Simulation summary

Task: estimate the r²SCAN result for Ta substituting for Zr in YZr2Zn9 [C2/m, No. 12] (site fraction 1/6).
Answer: density of states within about 0.4 eV of the Fermi level 0.599 states/eV per atom